Simulation summary

compound  case  method  Wiberg bond order from Ga to the ligand's ring N  Wiberg bond order from Ga to hydroxide  lowest Wiberg bond order from Ga to water  highest Wiberg bond order from Ga to water
aqueous [Ga(C<sub>3</sub>H<sub>4</sub>N<sub>2</sub>)<sub>2</sub>(OH)(H<sub>2</sub>O)<sub>3</sub>]²⁺ ion  octahedral, singlet, ligand bound by 2 ring N, protonated at ring N ×2; ligand, in any protonation state: pyrazole  ωB97M-V/SMD//B3LYP-D4 with no outer waters  0.46  0.63  0.33  0.34